{"compound": "CaMnF6", "space_group": "R-3, #148", "system": "-4.5% uniaxial strain parallel to [0001]", "method": "HISS", "theoretical energy band gap [eV]": 6.86}
{"compound": "Ba2MgRh", "space_group": "R3m, #160", "method": "HSE06 hybrid DFT", "theoretical energy band gap [eV]": 0.00}
{"compound": "MgCd2Se2Te", "space_group": "Imm2, #44", "system": "with the lattice vectors of MgZn2Se2Te", "method": "mBJ", "theoretical energy band gap [eV]": 2.57}
{"compound": "MgY2Au", "space_group": "P4/mmm, #123", "method": "HISS", "theoretical energy band gap [eV]": 0.00}
{"compound": "CsAg2ScP2O8", "space_group": "P-3m1", "method": "r2SCAN meta-GGA", "theoretical energy band gap [eV]": 2.94}
{"compound": "LiNbO3-type ZnTiO3", "space_group": "R3c", "method": "DD-RSH-CAM", "theoretical energy band gap [eV]": 5.83, "expt.": "ZnTiO3 (R-3): band gap = 3.1 eV"}
{"compound": "Al3P2As", "space_group": "P3m1, #156", "system": "+1.5% uniaxial strain parallel to [1-100]", "method": "r²SCANh", "theoretical energy band gap [eV]": 2.12}
{"compound": "Si4S7O", "space_group": "P1, #1", "method": "DFT-LDA", "theoretical energy band gap [eV]": 2.30}
{"compound": "Cs2Ge2BrCl5", "space_group": "Cm", "method": "GW (G0W0@HSE06)", "theoretical energy band gap [eV]": 4.74}
{"compound": "HfAg", "space_group": "P4/nmm, #129", "method": "rSCAN", "theoretical energy band gap [eV]": 0.00}
{"compound": "Ga4PAsSb2", "space_group": "Pmm2, #25", "system": "+0.75% uniaxial strain parallel to [010]", "method": "B3PW91", "theoretical energy band gap [eV]": 1.05}
{"compound": "Ga4AlN2As3", "space_group": "R3m, #160", "method": "SCAN+rVV10", "theoretical energy band gap [eV]": 0.00}